formula; space group; case; method; remark; result
BaNa2GeSSe3; Cm; (001) in-plane biaxial strain of -1%; DFT (PBEsol); -; average volume per atom 25.4 Å³/atom
Fe2Al2Si; P-3m1; -; hybrid DFT (HSE06); -; lowest optical phonon frequency at Γ (imaginary shown as negative) 128.4 cm^-1
LiCo2IO6; R3; -; hybrid DFT (HSE06); doubtful: two programs disagree under PBEsol; calculated minimum direct energy gap 2.394 eV
CoPt6Sn; P4/mmm; (001) in-plane biaxial strain of +1%; DFT (PBEsol); -; calculated VBM–CBM gap 0.00 eV
Mn3FeCo2Ni6; Pmm2; (001) in-plane biaxial strain of -2%; PBEsol+DMFT; -; "largest long-lived d-shell local moment in the paramagnetic state 3.008 μ_B; maximum instantaneous local moment of a d shell 3.307 μ_B"
Co2CrGaO6; R3; (0001) in-plane biaxial strain of -1.6%; hybrid DFT (HSE06); -; net magnetic moment μ 0.30 Bohr magnetons per atom
SrCaTi2O6; Pmn21; -; SevenNet-0 (machine-learned potential); -; average volume per atom 11.9 Å³/atom
Ti2Ag; I4/mmm; under uniaxial strain of -2.25% in the [001] direction; DFT (PBEsol); -; average volume per atom 16.6 Å³/atom
Fe3B; Pnma; (010) in-plane biaxial strain of +1%; DFT (PBEsol); -; "d_max from Fe to its first coordination shell 2.113 angstrom; εzz (z normal to the (010) plane) -0.787 %"
InSc3N3Sb; P3m1; -; hybrid DFT (HSE06); -; density of electronic states g(E) within roughly 0.2 eV on either side of the Fermi level 0.208 states/eV per atom
Ti6CSe2; C2/m; (001) in-plane biaxial strain of -2.4%; rMS-RPBEl; -; calculated VBM–CBM gap 0.00 eV
ZrTiO4; I41md; at 3 GPa; DFT (PBEsol); -; volume change -1.377 %
Cu2ZnGeSTe3; Cm; -; MACE-MPA-0 (machine-learned potential); -; formation enthalpy -0.26 eV/atom
Ag4Al5; P-1; -; DFT (r2SCAN); -; average volume per atom 16.4 Å³/atom
Al2Ga2S5Se; C2; (001) in-plane biaxial strain of +1.5%; DFT (PBEsol); -; effective mass of electrons 0.12 m_0
Ce2FeGe4; Amm2; +2% uniaxial strain along [100]; rMS-RPBEl; -; "density of electronic states g(E) within roughly 0.2 eV on either side of the Fermi level 1.169 states/eV per atom; spin polarization near the Fermi level 19.04 %; highest spin moment of any atom 1.400 μ_B"